DFT results

With DFT (r2SCAN), we obtain for selenium on the sulfur site (6-fold site) in Sr3MgY3S8 (R-3m) (site fraction 1/16) a density of states N(E) averaged over approximately EF ± 0.4 eV of 0.195 states/eV per atom. Calculations on NbW2S5Te (Cm) with HSEsol yield a density of states N(E) averaged over approximately EF ± 0.4 eV of 0.269 states/eV per atom. Calculations on carbon on the nitrogen site (next to 3 Ta and 3 W) in TaW3N4 (P-6m2) (site fraction 1/16) with DFT (r2SCAN) yield a density of states N(E) averaged over approximately EF ± 0.4 eV of 0.414 states/eV per atom. With DFT-PBEsol, we obtain for silicon on the antimony site in half-Heusler ErNiSb (F-43m) (site fraction 1/8) a density of states N(E) averaged over approximately EF ± 0.4 eV of 1.906 states/eV per atom, a spin polarization P close to the Fermi level of -79.48 %, a M_tot per cell of 23.39 μB and a largest on-site spin moment of 2.679 μB. Calculations on Sr5Cu3 (Fmmm) with HSE12s yield a density of states N(E) averaged over approximately EF ± 0.4 eV of 0.623 states/eV per atom. Calculations on neutral antisite tantalum on the niobium sublattice in Ta4Nb2C3 (P31m) (27 atoms/cell) with optPBE-vdW yield a density of states N(E) averaged over approximately EF ± 0.4 eV of 0.320 states/eV per atom. Calculations on a neutral P vacancy in LaCo2SiP (I4mm) (25-atom cell) with DFT-PBEsol yield a density of states N(E) averaged over approximately EF ± 0.4 eV of 0.819 states/eV per atom, a M_tot per cell of 0.000 μB and a largest on-site spin moment of 0.000 μB. With DFT (r2SCAN), we obtain for Ga substituting for Al in MgLaPt4Al2 (R-3m) (1 in 8) a density of states N(E) averaged over approximately EF ± 0.4 eV of 0.354 states/eV per atom. With DFT-PBEsol, we obtain for a neutral Pd-on-Br antisite (site 2 of 2) in Ba4PtPdBr2 (P2/m) (32-atom cell) a density of states N(E) averaged over approximately EF ± 0.4 eV of 0.485 states/eV per atom. With DFT (LDA), we obtain for magnesium on the silver site in Au5Ag (P4/mmm) (site fraction 1/4) a density of states N(E) averaged over approximately EF ± 0.4 eV of 0.284 states/eV per atom. With DFT (LDA), we obtain for Co11Cu3 (P-6m2) a density of states N(E) averaged over approximately EF ± 0.4 eV of 1.053 states/eV per atom, a spin polarization P close to the Fermi level of -43.44 % and a largest on-site spin moment of 1.568 μB. With mTASK, we obtain for iron on the palladium site in PdIn (Pm-3m) (Fe doping level: 25%) a density of states N(E) averaged over approximately EF ± 0.4 eV of 0.328 states/eV per atom, a spin polarization P close to the Fermi level of -20.26 %, a M_tot per cell of 2.224 μB and a largest on-site spin moment of 2.802 μB. With DFT-PBEsol, we obtain for platinum on the zirconium site in rock-salt zirconium(III) nitride (Fm-3m) (site fraction 1/27) a density of states N(E) averaged over approximately EF ± 0.4 eV of 0.288 states/eV per atom. Calculations on TiMo3STe7 (Pm) with hybrid DFT (HSE06) yield a density of states N(E) averaged over approximately EF ± 0.4 eV of 0.312 states/eV per atom. With SOGGA, we obtain for Hf2Te (C2/m) a density of states N(E) averaged over approximately EF ± 0.4 eV of 0.745 states/eV per atom. With TASK, we obtain for a neutral nickel self-interstitial in Rh2NiAl4 (R-3m) (28 atoms/cell) a density of states N(E) averaged over approximately EF ± 0.4 eV of 0.288 states/eV per atom. Calculations on Cd substituting for Sn in Zr4NiSn (P4/mcc) (1 in 4) with mBEEF yield a density of states N(E) averaged over approximately EF ± 0.4 eV of 1.229 states/eV per atom. Calculations on a neutral thallium self-interstitial in La5Tl3 (C2/c) (32 atoms/cell) with hybrid DFT (HSE06) yield a density of states N(E) averaged over approximately EF ± 0.4 eV of 0.683 states/eV per atom. With r2SCAN+SOC, we obtain for PbCuTe2 (P4/nmm) a density of states N(E) averaged over approximately EF ± 0.4 eV of 0.284 states/eV per atom. Calculations on Pd3NiGe4 (Pm) with optB88-vdW yield a density of states N(E) averaged over approximately EF ± 0.4 eV of 0.319 states/eV per atom. Calculations on TiWPt2Al4 (Pmm2) with DFT (r2SCAN) yield a density of states N(E) averaged over approximately EF ± 0.4 eV of 0.495 states/eV per atom. Calculations on neutral antisite hafnium on the manganese sublattice in Hf2Mn3Ga (R-3m) (24 atoms/cell) with DFT (r2SCAN) yield a density of states N(E) averaged over approximately EF ± 0.4 eV of 0.792 states/eV per atom. Calculations on Sc4CSb2 (I4/mmm) with DFT (LDA) yield a density of states N(E) averaged over approximately EF ± 0.4 eV of 0.750 states/eV per atom. Calculations on WRu2Zn (Fm-3m) with DFT (r2SCAN) yield a density of states N(E) averaged over approximately EF ± 0.4 eV of 0.169 states/eV per atom. With SOGGA, we obtain for Hf substituting for W in WRu2 (C2/c) (1 in 16) a density of states N(E) averaged over approximately EF ± 0.4 eV of 0.804 states/eV per atom. Calculations on As substituting for Si (next to 3 Ge, 3 Mo, 2 Si and 2 Ta) in TaMo3Ge4Si4 (Pm) (1 in 8) with r2SCAN+rVV10 yield a density of states N(E) averaged over approximately EF ± 0.4 eV of 0.159 states/eV per atom. With DFT (LDA), we obtain for Pt substituting for Ga in MnGa4 (Im-3m) (1 in 32) a density of states N(E) averaged over approximately EF ± 0.4 eV of 0.408 states/eV per atom, a M_tot per cell of 0.000 μB and a largest on-site spin moment of 0.538 μB. Calculations on Ti2W (P-3m1) with hybrid DFT (HSE06) yield a density of states N(E) averaged over approximately EF ± 0.4 eV of 1.044 states/eV per atom. With DFT (r2SCAN), we obtain for neutral antisite lutetium on the rhodium sublattice in LuRh2 Laves phase (24 atoms/cell) a density of states N(E) averaged over approximately EF ± 0.4 eV of 0.746 states/eV per atom. Calculations on chlorine on the phosphorus site (site 3 of 8) in ordered Ta0.5Nb0.5MoP2 (P3m1) (Cl doping level: 12.5%) with DFT (r2SCAN) yield a density of states N(E) averaged over approximately EF ± 0.4 eV of 0.439 states/eV per atom. Calculations on ZrRu6P4 (P-6m2) with AM05 yield a density of states N(E) averaged over approximately EF ± 0.4 eV of 0.392 states/eV per atom. Calculations on copper on the palladium site (site 1 of 4) in Ti2NbPd8 (P-1) (site fraction 1/24) with DFT (r2SCAN) yield a density of states N(E) averaged over approximately EF ± 0.4 eV of 0.553 states/eV per atom.